With r²SCAN on HSE06 geometries, we obtain for the fluorine-titanium pair (F_i–Ti_Hf) in m-HfO2 (charge -2, spin 1/2, about C1 symmetry, nucleus: Hf with 7 O at 2.01 to 2.32 Å, 3.72 Å from the atom with the most spin) (remark: hardly checked against measurements for such a metal; the isotropic part lacks core polarization) an isotropic hyperfine coupling constant of ¹⁷⁷Hf of 10.5 MHz and a ¹⁷⁷Hf anisotropic hyperfine parameter b (A∥ = a + 2b) of 0.50 MHz.

With PBEsol on HSE06 geometries, we obtain for the hafnium-hafnium pair (Hf_Al–Hf_Al) in wurtzite AlN in P6_3mc, #186 (charge +1, spin 1/2, about Cs symmetry, nucleus: Hf with 4 N at 2.03 to 2.08 Å, part of the defect and with the most spin, mean of 2 alike) (remark: hardly checked against measurements for such a metal; the orbital term is left out, and may be large; the isotropic part lacks core polarization) an isotropic hyperfine coupling constant of ¹⁷⁷Hf of 43.3 MHz and a ¹⁷⁷Hf anisotropic hyperfine parameter b (A∥ = a + 2b) of 23.7 MHz.

Calculations on the silicon-hafnium pair (Si_Al–Hf_Al) in corundum (Al2O3) (charge -1, spin 1/2, about C3 symmetry, nucleus: Hf with 6 O at 1.99 to 2.22 Å, part of the defect, 2.66 Å from the atom with the most spin) with DD-PBE0 on HSE06 geometries (remark: this charge is never the stable one; the isotropic part lacks core polarization) yield an isotropic hyperfine coupling constant of ¹⁷⁷Hf of 28.3 MHz and a ¹⁷⁷Hf anisotropic hyperfine parameter b (A∥ = a + 2b) of 1.53 MHz.

With DD-PBE0 on HSE06 geometries, we obtain for a lanthanum atom occupying a hafnium lattice site in HfO4Si in I4_1/amd, #141 (charge 0, spin 1/2, about C1 symmetry, nucleus: Hf with 8 O at 2.03 to 2.30 Å, 2.09 Å from the atom with the most spin) (remark: the defect's images may have set the spin's place; the isotropic part lacks core polarization) an isotropic hyperfine coupling constant of ¹⁷⁷Hf of -18.2 MHz and a ¹⁷⁷Hf anisotropic hyperfine parameter b (A∥ = a + 2b) of -0.61 MHz.

Calculations on S on O's site in HfZrO4 in Pc (polar orthorhombic phase, Hf and Zr in alternate (001) planes, charge +3, spin 1/2, on the O site with 2 Hf and 1 Zr at a mean 2.11 Å, about C1 symmetry, nucleus: Hf with 7 O at 2.06 to 2.35 Å and 1 S at 2.97 Å, 2.97 Å from the atom with the most spin) with PBEsol on HSE06 geometries (remark: this charge is never the stable one; the isotropic part lacks core polarization) yield an isotropic hyperfine coupling constant of ¹⁷⁷Hf of 11.3 MHz and a ¹⁷⁷Hf anisotropic hyperfine parameter b (A∥ = a + 2b) of 1.34 MHz.

Calculations on the copper-hafnium pair (Cu_i–Hf_Si) in α-quartz O2Si (charge 0, spin 1/2, about C1 symmetry, nucleus: Hf with 4 O at 1.93 to 1.98 Å and 1 Cu at 2.61 Å, part of the defect, 2.61 Å from the atom with the most spin) with DD-PBE0 on HSE06 geometries (remark: hardly checked against measurements for such a metal; this charge is never the stable one; the isotropic part lacks core polarization) yield an isotropic hyperfine coupling constant of ¹⁷⁷Hf of 282 MHz and a ¹⁷⁷Hf anisotropic hyperfine parameter b (A∥ = a + 2b) of 11.2 MHz.

With PBEsol on HSE06 geometries, we obtain for the vacancy-hafnium pair (v_O–Hf_La) in hexagonal La2O3 in P-3m1, #164 (charge 0, spin 1/2, on the O site with 4 La at a mean 2.39 Å, about Cs symmetry, nucleus: Hf with 4 O at 2.04 to 2.19 Å, part of the defect, 3.49 Å from the atom with the most spin) (remark: hardly checked against measurements for such a metal; this charge is never the stable one; the isotropic part lacks core polarization) an isotropic hyperfine coupling constant of ¹⁷⁷Hf of -49.1 MHz and a ¹⁷⁷Hf anisotropic hyperfine parameter b (A∥ = a + 2b) of 2.67 MHz.